First-principles data

An N atom (bonded to 2 C and Si, and to Si of the surface) of intact adsorbed SiMe3(NMe2) on pristine Si0.5Ge0.5(100) with buckled dimers in a p(2×2) arrangement (at a coverage of 0.82/nm²) was studied in HSE06 ΔSCF on r2SCAN+rVV10 geometries (remark: its lab check passed, but had no case like this; one random arrangement of the alloy), where its N 1s BE (vs. E_vac of the adsorbate-free surface, one-point calibration to experiment) equals 405.34 eV.